[r²SCAN] CaGa4Al2 (Cmcm): optical absorption per unit volume of a small spherical particle in water between 400 and 700 nm = 9.3 μm²/μm³, optical absorption per unit volume of a small spherical particle in water between 700 and 1350 nm = 3.5 μm²/μm³
[r²SCAN] ZnNiSc (Cmcm): optical absorption per unit volume of a small spherical particle in water between 400 and 700 nm = 19 μm²/μm³, optical absorption per unit volume of a small spherical particle in water between 700 and 1350 nm = 6.1 μm²/μm³
[r²SCAN+rVV10] AlLa3Se2 (Immm): optical absorption per unit volume of a small spherical particle in water between 400 and 700 nm = 26 μm²/μm³, optical absorption per unit volume of a small spherical particle in water between 700 and 1350 nm = 9.1 μm²/μm³
[r²SCAN] Zr5Sn3S (P63/mcm): optical absorption per unit volume of a small spherical particle in water between 400 and 700 nm = 14 μm²/μm³, optical absorption per unit volume of a small spherical particle in water between 700 and 1350 nm = 5.6 μm²/μm³
[r²SCAN] Pt2Pd (I4/mmm): optical absorption per unit volume of a small spherical particle in water between 400 and 700 nm = 12 μm²/μm³, optical absorption per unit volume of a small spherical particle in water between 700 and 1350 nm = 2.1 μm²/μm³
[r²SCAN] Rh3ErSi2 (P6/mmm): optical absorption per unit volume of a small spherical particle in water between 400 and 700 nm = 21 μm²/μm³, optical absorption per unit volume of a small spherical particle in water between 700 and 1350 nm = 3.8 μm²/μm³
[r²SCAN] In8Ca3 (C2/m): optical absorption per unit volume of a small spherical particle in water between 400 and 700 nm = 15 μm²/μm³, optical absorption per unit volume of a small spherical particle in water between 700 and 1350 nm = 3.6 μm²/μm³
[r²SCAN] AuZr2Ge2 (P4/mbm): optical absorption per unit volume of a small spherical particle in water between 400 and 700 nm = 10 μm²/μm³, optical absorption per unit volume of a small spherical particle in water between 700 and 1350 nm = 4.6 μm²/μm³